Ge4SeS3 (space group P-1, #2), interstitial Mo atom, ordered alloy by r²SCAN+rVV10 -> nearest-neighbor Mo-S distance (charge state +4) 2.41 Å, nearest-neighbor Mo-Ge distance (charge state +2) 2.45 Å, nearest-neighbor Mo-Ge distance (charge state 0) 2.39 Å, nearest-neighbor Mo-Ge distance (charge state -2) 2.46 Å, nearest-neighbor Mo-S distance (charge state -4) 2.40 Å